{"compound": "Mo(NH2)(HF)F2 adsorbed on the Mo/N-terminated (001) surface of β-Mo2N", "method": "r2SCAN+rVV10//rev-vdW-DF2", "remark": "the same calculation in rev-vdW-DF2 missed its lab check; some starts fell apart, so it may be short-lived", "formation energy ΔEf with respect to solid molybdenum and gaseous HF, NH3 and H2 [eV]": -4.05}
{"compound": "gas-phase ion-pair formation e⁻ + SbH2(NEtMe) → SbH(NEtMe)⁺ + H⁻ + e⁻", "method": "PBE0-D3(BJ)//ωB97X-D3(BJ)", "remark": "not checked against measurements", "thermochemical threshold at 0 K [eV]": 8.60}